compound, symmetry, system, method, remark, result
Mn5P3, "I4/mcm, tetragonal", -, MACE-MPA-0 (machine-learned potential), -, average volume per atom 10.9 Å³ per atom
MnW5, "Cmmm, orthorhombic", ferromagnetic, optB86b-vdW, doubtful: it includes the strain energy of another functional's geometry, formation energy per atom 0.09 eV atom⁻¹